harmonic transition-state theory on rev-vdW-DF2 predicts that the formation of HCOO* and H* from HCOOH* on the Ru(0001) slab with EtCp preadsorbed at a surface density of 1.3 nm⁻² (A = 1.59 nm²) (remark: this method missed its lab check on clean surfaces' barriers) has a log₁₀ of the forward rate constant kf (s⁻¹) at 200 °C of 12.7, a log₁₀ of the forward rate constant kf (s⁻¹) at 300 °C of 12.7, a log₁₀ of the forward rate constant kf (s⁻¹) at 400 °C of 12.8 and a base-10 logarithm of the per-site reverse rate constant in s⁻¹ at 300 °C and unit coverages of 2.3.
harmonic transition-state theory on r²SCAN+rVV10//rev-vdW-DF2 gives the reaction CH2C(C)CH* + O* → CHC(C)CH* + OH* on Mo(111) (remark: the same calculation in rev-vdW-DF2 missed its lab check on barriers) a log10 of the forward rate coefficient in s⁻¹ per surface site at 200 °C, for unit coverages of the reactants of -3.9, a log10 of the forward rate coefficient in s⁻¹ per surface site at 300 °C, for unit coverages of the reactants of -1.0, a log10 of the forward rate coefficient in s⁻¹ per surface site at 400 °C, for unit coverages of the reactants of 1.1 and a base-10 logarithm of the per-site reverse rate constant in s⁻¹ at 300 °C and unit coverages of 2.6.